| Compound | Symmetry | System | Method | Remark | Result |
|---|---|---|---|---|---|
| V2N | P-31m | Rh impurity, Δμi ≤ 0 and vacancy E_f ≥ 0 as the only bounds on the rich limits, no limits from other compounds | PBEsol on r²SCAN geometries | the same calculation in r2SCAN missed its lab check | equilibrium activation energy Q for diffusion via V vacancies in the V-rich limit, measured from its lowest-energy site 5.37 eV; equilibrium Ea for V-vacancy-assisted diffusion from the ground-state site, N-rich 3.69 eV |
| electron-impact ion-pair formation from gas-phase Cr(CO)4(PH3) producing Cr(CO)4⁻ and PH3⁺ | - | - | r²SCAN-D4//ωB97X-D3(BJ) | not checked against measurements | thermochemical reaction threshold ΔE(0 K) 9.10 eV |
| porous OSG low-k dielectric (SiCOH) with Si:CH3 = 3:2 (represented by Si27C18O45H54) | - | reaction Si-CH3 + CH3OH → Si-OCH3 + CH4 of one molecule with one Si-CH3 bond, at the transition state for a single 1.84 Å bond selected for its low TS energy, attacked Si coordinated by 3 O and 1 C, leaving C by 3 H and 1 Si at 111°, 111° and 112° to that bond | r²SCAN+rVV10 | the glass is a bond-switching model | Bader charge on the attacked Si atom 3.20 e; q_Bader(leaving C) -0.57 e; QTAIM charge of the molecule's O atom -1.34 e; AIM charge on the hydrogen atom being transferred 0.57 e |
| Mo(110) slab with a p(2×1) array of O adatoms in threefold-coordinated hollows (½ monolayer) | - | C atom (in C11H19O2; bonded to H and 2 C) of reacted 2,2,6,6-tetramethyl-3,5-heptanedione (enol) (split into C11H19O2 (on Mo) and H (on O)), adsorbed at a surface density of 0.55 × 10¹⁴ per cm² | PBEsol ΔSCF on r²SCAN+rVV10 geometries | its lab check passed, but had no case like this; other products may be lower | C 1s binding energy (referenced to the Fermi level, calibrated to one measured line) 284.06 eV |
| a 3-atom In cluster on bare β-Si3N4(0001) | - | lowest form found, unreacted with the surface | r²SCAN+rVV10 | this method missed its lab check; the surface is metastable, as it has a lower form | Eb = [n E_adatom/slab − E_cluster/slab − (n − 1) E_slab]/n 0.08 eV; detachment energy of one atom to an isolated adatom -0.43 eV; average binding energy per atom of the supported cluster, free-atom reference (positive = bound) 3.17 eV |
| baddeleyite-type HfO2 | - | titanium–nitrogen defect pair (Ti_Hf–N_i), spin-polarized, total moment 1 μB at charge state -2 and 0 μB at charge state -3, not the lowest-energy structure but a metastable one at charge state -2 | r2SCAN meta-GGA | one charge is never the lowest (negative U); the same atoms are lower as another defect; such values missed their lab check | ΔE_rel at q = -2, initial geometry q = -3 1.63 eV; S (q = -2, from the q = -3 geometry) 68; effective phonon energy ħΩ in charge state -2, along the -2/-3 configuration coordinate 21 meV; ΔE_rel at q = -3, initial geometry q = -2 1.49 eV; S (q = -3, from the q = -2 geometry) 61; effective phonon energy ħΩ in charge state -3, along the -2/-3 configuration coordinate 21 meV |
| bilayer of boron phosphide on MoSSe (S-Mo-Se from the bottom) in AbA Bc stacking | - | stacking sequence read from the bottom up, capital letters denote anions, lattice-matched by strain | r²SCAN+rVV10 | not checked against measurements | perpendicular distance between facing atomic planes of neighbouring layers 3.456 Å; electrostatic potential jump from the vacuum below to the vacuum above 867.7 mV; interlayer shear frequency ωS in the rigid-layer model 28.4 cm-1; interlayer breathing mode frequency in the rigid-layer approximation 55.4 cm-1; sheet density of electrons donated by the lower layer to the upper layer -5.71 ×10¹² cm⁻² |
| Cl-terminated Si0.5Ge0.5(100)-(2×1) (one Cl per dimer atom) | - | F atom (bonded to Si of the surface) of reacted NF3 (split into FN (on Ge and Si), F (on Si) and F (on Ge)), adsorbed at a surface density of 0.82 × 10¹⁴ per cm² | r²SCAN ΔSCF on r²SCAN+rVV10 geometries | one random arrangement of the alloy; other products may be lower | F 1s core-level binding energy (CLBE, from the surface's pre-adsorption vacuum level, aligned to one measured peak) 691.55 eV |
| transition state of the gas-phase protolysis Si(CH3)3(N(CH3)2) + CH3CH2OH → Si(CH3)2(N(CH3)2)(OCH2CH3) + CH4 | - | reaction path with spin multiplicity 1 | ωB97X-D3(BJ) | - | d(Si–C) of the breaking bond 2.30 Å; Mayer bond index of the breaking Si···C bond 0.63; d(H–O) of the breaking bond 1.10 Å; Mayer bond index of the breaking H···O bond 0.56; bond-forming Si···O distance 1.96 Å; MBO(Si···O) for the bond being formed 0.55 |
| ZnF2(110) | - | ligand transfer F* + SnCl4 → Cl* + SnFCl3, which hands Cl to a top Zn atom (originally bonded to 5 F), 1.65 nm² cell | transition-state theory on ωB97M-V//r²SCAN+rVV10 | r2SCAN+rVV10 missed its lab check on barriers; a higher saddle may lie on the way; the products lie above the transition state | log10(k/s⁻¹) from the adsorbed state at 150 °C 10.0; log10(k/s⁻¹) from the adsorbed state at 250 °C 10.4; log10(k/s⁻¹) from the adsorbed state at 350 °C 10.7 |
| wurtzite Al0.67Sc0.33N(0001) thin-film capacitor with its top and bottom Pt(111) electrodes shorted together | - | 8 cation planes thick, ordered alloy with zigzag chains of the rarer cation, fcc Pt strained to fit the film, abrupt single-domain model, with Hf in place of all the outermost cations at its top interface, polarized toward the top interface, planes counted from the interface that the polarization points away from | r²SCAN+rVV10 | not checked against measurements | mean Bader charge per cation in cation plane 7 2.24 e; mean Bader charge per cation in cation plane 8 2.09 e |
| amorphous Ga-Zn mixed oxide with a molar Ga-to-Zn ratio of 1:5 | - | O atom (bonded to 2 Ga and 1 Zn; 3.19 Å from the defect) at an O vacancy (charge +2; the missing O was bonded to 2 Ga and 1 Zn; nearest metals Ga at 2.1 Å, Zn at 2.6 Å, Zn at 3.0 Å, Ga at 3.3 Å and Zn at 3.4 Å) | r2SCAN meta-GGA | such values missed their lab check; a learned potential made the glass | C_Q(¹⁷O) -4.65 MHz; EFG asymmetry parameter η 0.88 |